{"formula": "4H-SiC", "sg": "P63mc", "case": "interstitial B, 4H polytype, charge +2, C3v symmetry", "xc": "DFT (r2SCAN)", "⟨d(B–C)⟩ over 3 C neighbors of the defect B [angstrom]": 1.673, "total spin magnetic moment [μ_B]": 1}